Calculated properties

DFT (r2SCAN) run on near-interface V_Si at SiO2/relaxed Si0.25Ge0.75(001), d = 0.2 Å from interface 1 into a-SiO2, first shell 2 O / 2 Si (remark: one site in one model; a metastable level in HSE06; the defect moves or rebonds away from this site; includes a wider rearrangement of the stack; not converged with the cell's size; the same calculation in HSE06 missed its lab check) finished: Et − Ev (-1/-2), Si0.25Ge0.75 = 0.36 eV